Computed values

BaMnSnSe4 [#43] by r²SCAN+rVV10 => average partial charge on barium by Bader partitioning 1.50 e, average partial charge on manganese by Bader partitioning 1.12 e, average partial charge on tin by Bader partitioning 1.28 e, average partial charge on selenium by Bader partitioning -0.97 e
TaRuIrZn [#216] by r2SCAN => average partial charge on tantalum by Bader partitioning 1.58 e, average partial charge on ruthenium by Bader partitioning -0.64 e, average partial charge on iridium by Bader partitioning -1.35 e, average partial charge on zinc by Bader partitioning 0.42 e
Y5Bi4P [#87] by r²SCAN+rVV10 => average partial charge on yttrium by Bader partitioning 1.73 e, average partial charge on bismuth by Bader partitioning -1.68 e, average partial charge on phosphorus by Bader partitioning -1.95 e
Tl2Ag2PdO6 [#12] by r2SCAN => average partial charge on thallium by Bader partitioning 1.55 e, average partial charge on silver by Bader partitioning 0.61 e, average partial charge on palladium by Bader partitioning 1.50 e, average partial charge on oxygen by Bader partitioning -0.97 e
Mn4Co11Ge5 [#166] by r2SCAN => average partial charge on manganese by Bader partitioning 0.60 e, average partial charge on cobalt by Bader partitioning -0.18 e, average partial charge on germanium by Bader partitioning -0.09 e
Ti2ZnO [Cmcm] by r2SCAN => average partial charge on titanium by Bader partitioning 1.16 e, average partial charge on zinc by Bader partitioning -0.83 e, average partial charge on oxygen by Bader partitioning -1.49 e
NaMnFeS3 [#11] by r2SCAN => average partial charge on sodium by Bader partitioning 0.87 e, average partial charge on manganese by Bader partitioning 1.29 e, average partial charge on iron by Bader partitioning 1.03 e, average partial charge on sulfur by Bader partitioning -1.07 e
KGeTaS5 [#2] by r2SCAN => average partial charge on potassium by Bader partitioning 0.87 e, average partial charge on germanium by Bader partitioning 1.42 e, average partial charge on tantalum by Bader partitioning 2.21 e, average partial charge on sulfur by Bader partitioning -0.90 e
Co2Ga9 [#14] by r2SCAN => average partial charge on cobalt by Bader partitioning -0.57 e, average partial charge on gallium by Bader partitioning 0.13 e
Ta3Nb4W [#123] by r2SCAN => average partial charge on tantalum by Bader partitioning -0.04 e, average partial charge on niobium by Bader partitioning 0.26 e, average partial charge on tungsten by Bader partitioning -0.92 e
CaCuAu3 [I4mm] by r2SCAN => average partial charge on calcium by Bader partitioning 1.49 e, average partial charge on copper by Bader partitioning 0.02 e, average partial charge on gold by Bader partitioning -0.50 e
MgPd6Cu5 [#71] by r2SCAN => average partial charge on magnesium by Bader partitioning 1.60 e, average partial charge on palladium by Bader partitioning -0.44 e, average partial charge on copper by Bader partitioning 0.21 e
C16H13ClFN3O2S [#2] by r²SCAN+rVV10 => average partial charge on carbon by Bader partitioning 0.15 e, average partial charge on hydrogen by Bader partitioning 0.08 e, average partial charge on oxygen by Bader partitioning -1.37 e, average partial charge on nitrogen by Bader partitioning -1.03 e, average partial charge on sulfur by Bader partitioning 3.21 e, average partial charge on chlorine by Bader partitioning -0.21 e
Hf3In4 [#127] by r2SCAN => average partial charge on hafnium by Bader partitioning 0.75 e, average partial charge on indium by Bader partitioning -0.57 e
Ba2Mg3In2 [#12] by r2SCAN => average partial charge on barium by Bader partitioning 1.09 e, average partial charge on magnesium by Bader partitioning 0.85 e, average partial charge on indium by Bader partitioning -2.36 e
Rb3NaIrO4 [#15] by r2SCAN => average partial charge on rubidium by Bader partitioning 0.83 e, average partial charge on sodium by Bader partitioning 0.86 e, average partial charge on iridium by Bader partitioning 1.31 e, average partial charge on oxygen by Bader partitioning -1.17 e
Ni7Ga3 [#12] by r2SCAN => average partial charge on nickel by Bader partitioning -0.17 e, average partial charge on gallium by Bader partitioning 0.40 e
TaGaAl2 [#139] by r2SCAN => average partial charge on tantalum by Bader partitioning -0.39 e, average partial charge on gallium by Bader partitioning -0.65 e, average partial charge on aluminum by Bader partitioning 0.52 e
ZrTiRh6 [#194] by r2SCAN => average partial charge on zirconium by Bader partitioning 1.73 e, average partial charge on titanium by Bader partitioning 1.55 e, average partial charge on rhodium by Bader partitioning -0.55 e
C28H34CuN4O6 [#2] by r²SCAN+rVV10 => average partial charge on nitrogen by Bader partitioning -0.84 e, average partial charge on hydrogen by Bader partitioning 0.10 e, average partial charge on copper by Bader partitioning 1.18 e, average partial charge on carbon by Bader partitioning 0.21 e, average partial charge on oxygen by Bader partitioning -1.23 e
CsNaSn2I6 [#146] by r²SCAN+rVV10 => average partial charge on cesium by Bader partitioning 0.84 e, average partial charge on sodium by Bader partitioning 0.88 e, average partial charge on tin by Bader partitioning 0.98 e, average partial charge on iodine by Bader partitioning -0.61 e
Tl4Ca3Cl10 [#139] by r²SCAN+rVV10 => average partial charge on thallium by Bader partitioning 0.80 e, average partial charge on calcium by Bader partitioning 1.57 e, average partial charge on chlorine by Bader partitioning -0.79 e
TaS2 [C2/m] by r²SCAN+rVV10 => average partial charge on tantalum by Bader partitioning 1.95 e, average partial charge on sulfur by Bader partitioning -0.98 e
Rh8Pt2Al [#12] by r2SCAN => average partial charge on rhodium by Bader partitioning -0.19 e, average partial charge on platinum by Bader partitioning -0.28 e, average partial charge on aluminum by Bader partitioning 2.08 e
Ra3Pb(SO4)4 [#6] by r2SCAN => average partial charge on radium by Bader partitioning 1.76 e, average partial charge on lead by Bader partitioning 1.62 e, average partial charge on sulfur by Bader partitioning 4.06 e, average partial charge on oxygen by Bader partitioning -1.45 e
Y2RuZn3 [#166] by r2SCAN => average partial charge on yttrium by Bader partitioning 1.51 e, average partial charge on ruthenium by Bader partitioning -1.36 e, average partial charge on zinc by Bader partitioning -0.55 e
CoPt [Cm] by r2SCAN => average partial charge on cobalt by Bader partitioning 0.50 e, average partial charge on platinum by Bader partitioning -0.50 e
Rb2Y2PaTe6 [C2/m] by r²SCAN+rVV10 => average partial charge on rubidium by Bader partitioning 0.80 e, average partial charge on yttrium by Bader partitioning 1.87 e, average partial charge on protactinium by Bader partitioning 1.93 e, average partial charge on tellurium by Bader partitioning -1.21 e
CaFeRuGe2 [#119] by r2SCAN => average partial charge on calcium by Bader partitioning 1.40 e, average partial charge on iron by Bader partitioning 0.29 e, average partial charge on ruthenium by Bader partitioning -0.58 e, average partial charge on germanium by Bader partitioning -0.55 e
NiZrS2 [#62] by r2SCAN => average partial charge on nickel by Bader partitioning 0.26 e, average partial charge on zirconium by Bader partitioning 1.97 e, average partial charge on sulfur by Bader partitioning -1.11 e
La3Rh2Pd2Sn4 [#71] by r2SCAN => average partial charge on lanthanum by Bader partitioning 1.58 e, average partial charge on rhodium by Bader partitioning -0.83 e, average partial charge on palladium by Bader partitioning -1.04 e, average partial charge on tin by Bader partitioning -0.25 e
Ho2FeGa8 [#123] by r2SCAN => average partial charge on holmium by Bader partitioning 1.37 e, average partial charge on iron by Bader partitioning -0.23 e, average partial charge on gallium by Bader partitioning -0.31 e